First-principles data

Hg6ZnSeTe6 (R3m, #160) | Stillinger-Weber (force field) (remark: without LO-TO splitting) | highest-frequency Γ mode without LO–TO splitting 277 1/cm
Sc2GaAlN4 (P3m1, #156), -3% biaxial strain in the (0001) plane | GW (G0W0 from PBEsol) | calculated lowest direct bandgap 4.167 eV
ordered MoS1.25Se0.75 (P3m1, #156), +1.2% biaxial strain in the (0001) plane | PBE+D3(BJ) | strain energy 3.870 meV atom⁻¹ | average in-plane normal stress (+ tensile, − compressive) 2.971 GPa
Pb3Ti2S7 (I4/mmm, #139), on the lattice of Pb3Zr2S7 | DFT-r2SCAN | near-Fermi-level density of states (DOS, window half-width ≈ 0.4 eV) 0.164 states/eV per atom
ZrW2MoN4 (P2/m) | DFT-PBEsol | near-Fermi-level density of states (DOS, window half-width ≈ 0.2 eV) 0.408 states/eV per atom
Y5Al3O12 (P-1) | MACE-MPA-0 (machine-learned potential) | lowest zone-center optical phonon frequency (negative if imaginary) 107.1 1/cm
α-CsPbI3 | GW (G0W0 from LDA) | calculated bandgap energy 1.98 eV
ordered Bi2Se0.5Te2.5 (Cm, #8), at 4 GPa | r²SCAN+D3(BJ) | near-Fermi-level density of states (DOS, window half-width ≈ 0.2 eV) 0.037 states/eV per atom
L12 MgAg3 (Pm-3m), +1.5% biaxial strain in the (001) plane | MACE-MPA-0 (machine-learned potential) | lowest zone-center optical phonon frequency (negative if imaginary) 85.91 1/cm
In4Ga2P3As3 (Cm, #8) | PET-OMat-S (machine-learned potential) | atomic volume 26.0 Å3/atom
zinc-blende SiGe (F-43m) | GFN1-xTB (tight binding) | atomic volume 23.1 Å3/atom
TiW (Cmmm, #65) | DFT-PBE (remark: without LO-TO splitting) | highest-frequency Γ mode without LO–TO splitting 230 1/cm
TaNbO5 (Pmc21, #26), -4.5% uniaxial strain along [100] | DFT-r2SCAN | me* 0.66 mₑ
CuCl, 2D sheet | DFT-PBEsol | E_vac − E_CBM 4.19 eV
Ir5Ni3Ge4 (Pmm2, #25), at 4 GPa | DFT-PBEsol | maximum first-shell Ni–neighbour separation r_max 3.086 angstrom | ΔV/V -1.583 %
Ti2WVSi4 (Pmmm, #47) | PET-OMAD-S (machine-learned potential) | formation energy -0.39 eV per atom